[RPBE at r²SCAN's lattice] bixbyite diindium trioxide in Ia-3, V_O-C_O, charge 0, C1 symmetry (remark: the defect has a further local mode, which wasn't calculated): average C–In bond length over 3 bonds to the defect C = 2.119 Å